Computed values

[r2SCAN+rVV10] WCl5 adsorbed on the clean Rh(111) surface, coverage 1.01 per nm², intact (remark: the clean slab may have lower forms; at best metastable, as a reacted form is lower in r2SCAN+rVV10): deformation energy of the surface = 0.35 eV, deformation energy of the adsorbate = 2.45 eV, interaction energy of the deformed adsorbate and surface = -7.38 eV, nonlocal dispersion term of the adsorption energy = -0.99 eV, zero-point energy change on adsorption = 0.02 eV, highest harmonic wavenumber of the adsorbate = 344 cm-1
[r2SCAN+rVV10] O3 on fluorinated anatase TiO2(101) (5.2 terminal and 5.2 bridging F per nm²), coverage 0.86 per nm², intact: deformation energy of the surface = 0.01 eV, deformation energy of the adsorbate = 0.00 eV, interaction energy of the deformed adsorbate and surface = -0.25 eV, nonlocal dispersion term of the adsorption energy = -0.14 eV, zero-point energy change on adsorption = 0.02 eV, highest harmonic wavenumber of the adsorbate = 1242 cm-1
[r2SCAN+rVV10] ZnEt2 adsorbed on bare Cu(100), coverage 0.99 per nm², intact: deformation energy of the surface = 0.09 eV, deformation energy of the adsorbate = 0.59 eV, interaction energy of the deformed adsorbate and surface = -2.24 eV, nonlocal dispersion term of the adsorption energy = -0.56 eV
[r2SCAN+rVV10] GaEt3 adsorbed on bare amorphous InGaZnO4, coverage 0.86 per nm², intact (remark: partly dissociated, with a bond stretched by over 18%; one small patch, and a learned potential made the glass; at best metastable, as a reacted form is lower in r2SCAN+rVV10): deformation energy of the surface = 1.13 eV, deformation energy of the adsorbate = 2.02 eV, interaction energy of the deformed adsorbate and surface = -5.23 eV, nonlocal dispersion term of the adsorption energy = -0.71 eV
[r2SCAN+rVV10] Si(nPr)(OMe)3 adsorbed on amorphous SiO2 with 2.1 OSiMe3 and 2.1 OH per nm², coverage 0.69 per nm², intact (remark: one small patch, and a learned potential made the glass; the surface is metastable, as it has a lower form): deformation energy of the surface = 0.32 eV, deformation energy of the adsorbate = 0.07 eV, interaction energy of the deformed adsorbate and surface = -1.23 eV, nonlocal dispersion term of the adsorption energy = -0.71 eV
[r2SCAN+rVV10] AlMe2Cl adsorbed on bare diamond(100), with symmetric dimers (2×1), coverage 0.99 per nm², intact (remark: partly dissociated, with a bond stretched by over 18%; at best metastable, as a reacted form is lower in r2SCAN+rVV10): deformation energy of the surface = 1.47 eV, deformation energy of the adsorbate = 1.42 eV, interaction energy of the deformed adsorbate and surface = -4.59 eV, nonlocal dispersion term of the adsorption energy = -0.47 eV
[r2SCAN+rVV10] MeSH adsorbed on bare Co(0001), coverage 1.19 per nm², intact (remark: at best metastable, as a reacted form is lower in r2SCAN+rVV10): deformation energy of the surface = 0.13 eV, deformation energy of the adsorbate = 0.02 eV, interaction energy of the deformed adsorbate and surface = -1.47 eV, nonlocal dispersion term of the adsorption energy = -0.32 eV, zero-point energy change on adsorption = 0.04 eV, highest harmonic wavenumber of the adsorbate = 3147 cm-1
[r2SCAN+rVV10] benzaldehyde adsorbed on amorphous Si3N4 with 4.3 NH2 and 4.3 NH per nm², coverage 0.86 per nm², intact (remark: one small patch, and a learned potential made the glass; the surface is metastable, as it has a lower form; at best metastable, as a reacted form is lower in r2SCAN+rVV10): deformation energy of the surface = 0.07 eV, deformation energy of the adsorbate = 0.02 eV, interaction energy of the deformed adsorbate and surface = -0.91 eV, nonlocal dispersion term of the adsorption energy = -0.42 eV